Computed values

TaRh3 [P63/mmc], (0001) surface, 13.3 Å film
functional: DFT-r2SCAN
WF: 4.95 eV